First-principles data

crystal, symmetry, theory, reflectivity at 450 nm [%], reflectivity at 550 nm [%], reflectivity at 633 nm [%], reflectivity at 650 nm [%]
W3CrB2, "Fmm2, No. 42", DFT-r2SCAN, 52, 53, 55, 55
Th6Mn23, "Fm-3m, No. 225", DFT-r2SCAN, 54, 60, 61, 61
Ba2NiAu6Ge, "R-3m, No. 166", DFT-r2SCAN, 47, 42, 50, 50
LiPt2CdGa2, P-3m1, DFT-r2SCAN, 60, 76, 77, 78
MgRuAl11, C2/m, DFT-r2SCAN, 72, 73, 73, 73
Ni2InAs, Pbcm, DFT-r2SCAN, 49, 54, 59, 59
PrPdP, "P6_3/mmc, No. 194", DFT-r2SCAN, 34, 45, 48, 49
ZrPd2Ag, Pmmn, DFT-r2SCAN, 53, 50, 48, 48
RbZr2Se6, Immm, r2SCAN+rVV10, 26, 36, 38, 39
Ag2CrO2, "P-3m1, No. 164", r2SCAN+U, 16, 21, 39, 41
PdIn4, "I4/mmm, No. 139", DFT-r2SCAN, 77, 79, 78, 77
Sc6Zn2In, "Immm, No. 71", DFT-r2SCAN, 45, 48, 56, 58
Hf6CuSn2, "P-62m, No. 189", DFT-r2SCAN, 47, 52, 54, 55
Pd2Ag4Au3, "C2/m, No. 12", DFT-r2SCAN, 53, 58, 63, 65
Ca3RhZn, "Pmmn, No. 59", DFT-r2SCAN, 52, 53, 55, 56
Ba3AgIn2, Cmmm, DFT-r2SCAN, 55, 55, 54, 54
V3Ru4Ga, "Pmmm, No. 47", DFT-r2SCAN, 61, 62, 61, 61
ScNiGaN, P4/nmm, DFT-r2SCAN, 38, 42, 42, 41
ScGaAl, "Immm, No. 71", DFT-r2SCAN, 54, 49, 54, 55
Pd8Si2As, "C2/m, No. 12", DFT-r2SCAN, 49, 54, 53, 54
BaAu2SnBi, "P2_1/m, No. 11", r2SCAN+rVV10, 52, 50, 50, 50
Mg5AgAu4, P4/mmm, DFT-r2SCAN, 87, 87, 85, 84
LiEuCo4P4, "P4/mmm, No. 123", DFT-r2SCAN, 42, 49, 52, 52
Nb5Ru6Sn, Immm, DFT-r2SCAN, 59, 59, 59, 59
Nb2RuB2, "Immm, No. 71", DFT-r2SCAN, 54, 53, 55, 56
Hf4AuIn, P4/mmm, DFT-r2SCAN, 53, 55, 54, 53
InSn4Bi, "C2/m, No. 12", DFT-r2SCAN, 81, 81, 79, 79
Ta5Nb2Ni6, "R-3m, No. 166", DFT-r2SCAN, 57, 55, 59, 60
ordered CaIn0.5Al0.5, "Fm-3m, No. 225", DFT-r2SCAN, 61, 53, 62, 62
Ta2NbAu, "Cmmm, No. 65", DFT-r2SCAN, 51, 58, 67, 68
Y2HfAs3, I4/mmm, DFT-r2SCAN, 38, 34, 33, 33
SrInGa, C2/m, DFT-r2SCAN, 62, 63, 56, 56